formula, symmetry, case, method, remark, energy relative to the C2/m order [meV/atom]
Pb2Cd2SnSe5, P-1, P-1 order with 60% unlike pairs, DFT (PBEsol), -, 0.270
In₂Ca₂SrAs₄, "P1, no. 1", ordered variant in Cm, DFT (PBEsol), -, -5.530
Pb2STe, P2/m, -, PET-OMat-S (machine-learned potential), -, 45.30
SnPtSe₃, "P1, no. 1", ordered variant in P1, optPBE-vdW, doubtful: it includes the strain energy of another functional's geometry, 107.9
SnTa₂S₆, "P1̄, no. 2", -, SG4, doubtful: it includes the strain energy of another functional's geometry, 24.90
Hf3PtSe8, P1, P1 order, HSE06+D3(BJ), doubtful: it includes the strain energy of another functional's geometry, 27.86
SrCaSe4, Cmmm, -, BEEF-vdW, doubtful: it includes the strain energy of another functional's geometry, -2.745
SnPbTe₂, "P1̄, no. 2", ordered variant in P1̄, B1WC, doubtful: it includes the strain energy of another functional's geometry, 0.949